Compound, Symmetry, System, Method, Remark, Result
Ir2CoPt, R3m, "neutral Ir vacancy (next to 9 Ir and 3 Pt), 36-atom cell", HSE06, "doubtful: the cells may be in different spin or electronic states, so their differences needn't come from the stated change", spin polarisation in the vicinity of the Fermi level 4.88 %; total spin moment per cell 22.87 μB; largest local spin magnetic moment μ_spin 2.381 μB
FeGa4Al, I4/mcm, "In substituting for Al, 1 in 4", TASK, doubtful, spin polarisation in the vicinity of the Fermi level -35.72 %; total spin moment per cell 6.642 μB; largest local spin magnetic moment μ_spin 2.036 μB
tetragonal BaCo₂Ge₂, "I4/mmm, #139", "(100)-oriented surface, 4.0 Å film", MS0, doubtful, spin polarisation in the vicinity of the Fermi level 31.43 %
trigonal W₃VS₇Se, "P3m1, #156", "antimony substitutional on selenium, 1 in 4", r²SCAN+D3(BJ), "doubtful: the run may have ended in a false, metastable or unconverged electronic or spin state", spin polarisation in the vicinity of the Fermi level -31.77 %; total spin moment per cell 4.576 μB
CrPt7, Fm-3m, "Fe substituting for Pt (next to 12 Pt), 3.57% Fe", HSE12, "doubtful: the cells may be in different spin or electronic states, so their differences needn't come from the stated change", spin polarisation in the vicinity of the Fermi level -14.00 %; total spin moment per cell 30.67 μB
rhombohedral BiNiF₆, "R3̄, #148", "zinc substitutional on nickel, 1 in 4", r²SCAN+rVV10, doubtful, spin polarisation in the vicinity of the Fermi level 19.42 %
tetragonal Sc₅IrZn₄, "P4/mmm, #123", "manganese substitutional on scandium (site 1 of 3), 1 in 20", r2SCAN, -, spin polarisation in the vicinity of the Fermi level -3.74 %; largest local spin magnetic moment μ_spin 4.143 μB
monoclinic PdNi₄Cu₃, "P2/c, #13", "silver substitutional on palladium, 1 in 4", r²SCAN+rVV10, "doubtful: the average over energy may be far from the value at the Fermi level itself, and can even change the other way", spin polarisation in the vicinity of the Fermi level -62.64 %
tetragonal TiMnGa₄, "P4/mmm, #123", "vanadium substitutional on titanium, 1 in 4", r2SCAN, doubtful, spin polarisation in the vicinity of the Fermi level -5.59 %; largest local spin magnetic moment μ_spin 2.686 μB
tetragonal CeIr₂Ge₂, "P4/nmm, #129", "(100)-oriented surface, 8.4 Å film", PBEsol, -, spin polarisation in the vicinity of the Fermi level 2.51 %; largest local spin magnetic moment μ_spin 0.061 μB
trigonal Co₃AuSn₂, "P3̄m1, #164", "(101̄0)-oriented surface, 3.7 Å film", LDA, -, spin polarisation in the vicinity of the Fermi level -60.51 %; largest local spin magnetic moment μ_spin 1.718 μB
tetragonal MnPdNiGa, "I4̄m2, #119", "(100)-oriented surface, 3.8 Å film", HISS, doubtful, spin polarisation in the vicinity of the Fermi level 13.74 %
CeRh2Ge2, I4/mmm, "(100) surface, 8.2 Å film", PBEsol, doubtful, spin polarisation in the vicinity of the Fermi level 59.35 %
cubic Fe₃As, "Pm3̄m, #221", "(111)-oriented surface, 4.1 Å film", PBEsol, doubtful, spin polarisation in the vicinity of the Fermi level -3.08 %; MCA energy (positive for easy-axis anisotropy) 0.149 meV/atom
Fe2ZnAl, I-4m2, "(100) surface, 5.4 Å film", r2SCAN, doubtful, spin polarisation in the vicinity of the Fermi level -35.05 %
Hf2CoCu, P4/mmm, -, MS-PBEl, -, spin polarisation in the vicinity of the Fermi level 15.34 %; largest local spin magnetic moment μ_spin 1.383 μB
Co2Cu3Al2, R3m, "(11-20) surface, 6.5 Å film", PBEsol, doubtful, spin polarisation in the vicinity of the Fermi level -46.96 %
Ruddlesden-Popper Sr₃Fe₂O₇, -, "carbon substitutional on oxygen (site 1 of 3), 1 in 28", PBEsol, doubtful, spin polarisation in the vicinity of the Fermi level -33.04 %
paramontroseite VO₂, -, "ruthenium substitutional on vanadium, 25% Ru", r2SCAN, doubtful, spin polarisation in the vicinity of the Fermi level 5.63 %; total spin moment per cell 2.999 μB
Hf₆CuTe₂, -, "film, in (101̄0) orientation,, about 13 Å thick (on the ordered crystal's own axes), with Ti for the outermost Hf", HSE06, -, spin polarisation in the vicinity of the Fermi level 24.78 %; largest local spin magnetic moment μ_spin 1.369 μB
orthorhombic MgNi₂O₄, "Cmcm, #63", "neutral nickel monovacancy, 42-atom cell", r2SCAN, "doubtful: the average over energy may be far from the value at the Fermi level itself, and can even change the other way", spin polarisation in the vicinity of the Fermi level 60.55 %
rhombohedral RhMn₃Te₈, "R3̄m, #166", "2D slab, 1 layer", r2SCAN, doubtful, spin polarisation in the vicinity of the Fermi level 47.72 %
hexagonal FeCo₇, "P6̄m2, #187", "(112̄0)-oriented surface, 3.7 Å film", HISS, -, spin polarisation in the vicinity of the Fermi level 64.05 %; largest local spin magnetic moment μ_spin 3.319 μB
tetragonal Gd₂Au₂Sn, "P4/mbm, #127", "(100)-oriented surface, 3.9 Å film", PBEsol, -, spin polarisation in the vicinity of the Fermi level -41.99 %; largest local spin magnetic moment μ_spin 6.967 μB
ScZnVO4, Imma, -, r2SCAN, -, spin polarisation in the vicinity of the Fermi level 100 %; largest local spin magnetic moment μ_spin 1.622 μB
cubic NbRhNi₄, "F4̄3m, #216", "cobalt substitutional on rhodium, 1 in 4", r2SCAN, -, spin polarisation in the vicinity of the Fermi level -28.84 %
tetragonal TaVPd₆, "P4/mmm, #123", -, WC, "doubtful: the average over energy may be far from the value at the Fermi level itself, and can even change the other way", spin polarisation in the vicinity of the Fermi level 81.28 %
cubic Fe₁₁Si₅, "Pm3̄m, #221", "lithium substitutional on silicon (site 2 of 3), 1 in 10", r²SCAN+rVV10, "doubtful: the cells may be in different spin or electronic states, so their differences needn't come from the stated change", spin polarisation in the vicinity of the Fermi level -34.71 %; total spin moment per cell 44.02 μB
hexagonal AuCu₃, "P6₃/mmc, #194", "manganese substitutional on copper, 1 in 18", r2SCAN, -, spin polarisation in the vicinity of the Fermi level -4.02 %; total spin moment per cell 4.224 μB; largest local spin magnetic moment μ_spin 4.131 μB
rhombohedral Mn₃Co₃Si₂, "R3m, #160", "(112̄0)-oriented surface, 3.9 Å film", HSE03, doubtful, spin polarisation in the vicinity of the Fermi level 9.86 %
tetragonal LaMnFeSi₂, "I4̄m2, #119", -, r2SCAN, -, spin polarisation in the vicinity of the Fermi level -33.10 %; largest local spin magnetic moment μ_spin 3.437 μB
Co2N, Pnnm, "(100) surface, 4.2 Å film", PBEsol, -, spin polarisation in the vicinity of the Fermi level -61.92 %; largest local spin magnetic moment μ_spin 0.565 μB